DFT results

WSiGe (Pmmn) by r²SCAN (remark: doubtful: it includes the strain energy of another functional's geometry) => formation energy from the elements -0.07 eV atom⁻¹
FePtNi6 (Fm-3m) by PET-OMat-S (machine-learned potential) => formation energy from the elements -0.07 eV atom⁻¹
Pd4SiGe3 (R3) by PW91 (remark: doubtful: it includes the strain energy of another functional's geometry) => formation energy from the elements -0.32 eV atom⁻¹
ordered Ta1.5Nb0.5O5 (Pm) by r²SCAN => formation energy from the elements -2.96 eV atom⁻¹
Cd2NF (R-3m) by AM05 => formation energy from the elements -0.56 eV atom⁻¹
GeSb2Se2Te2 (R-3m) by r²SCAN => formation energy from the elements 0.00 eV atom⁻¹
rock salt PbSe by PET-MAD-S 1.6 (machine-learned potential) => formation energy from the elements -0.69 eV atom⁻¹; vs expt.: formation enthalpy = -102.9 kJ/mol (298 K)
Ba2ZnBi2 (Ibam) by GGA-PBE => formation energy from the elements -0.75 eV atom⁻¹
AlB3N2P2 (Imm2) by r²SCAN => formation energy from the elements -0.37 eV atom⁻¹
AlBN2 (Imm2) by PET-OMat-S (machine-learned potential) (remark: doubtful: it includes the strain energy of another functional's geometry) => formation energy from the elements -0.96 eV atom⁻¹
GaAl5As3P3 (Pmm2) by DFT-LDA => formation energy from the elements -0.53 eV atom⁻¹
ordered Bi2S1.5Te1.5 (C2/m) by PET-MAD-S 1.6+D3(BJ) (machine-learned potential) => formation energy from the elements -0.37 eV atom⁻¹
ordered HfTe0.5Se1.5 (P-3m1) by rev-vdW-DF2 => formation energy from the elements -1.24 eV atom⁻¹
ordered Na0.5Li0.5Si2N3 (Cm) by GGA-PBE => formation energy from the elements -1.08 eV atom⁻¹
ordered NbAs0.25P0.75 (C2) by GGA-PBE => formation energy from the elements -0.95 eV atom⁻¹
PdAs2 (C2/c) by DFT-LDA => formation energy from the elements -0.27 eV atom⁻¹